Computed values

When SrYAuS₃ [Cmcm] is calculated with evGW0@r²SCAN, the calculated band gap is 2.72 eV.
When HfTa₂VO₈ [C222] (at p = 6 GPa) is calculated with HSE06, the calculated band gap is 0.00 eV.
When In6AlSb7 [R3] is calculated with evGW@r²SCAN, the calculated band gap is 0.37 eV.
We ran DD-RSH-CAM on ZnIn₃AsSe₄ [P1] (P1 ordered phase, 39% dissimilar pairs) and found that its calculated band gap is 1.64 eV.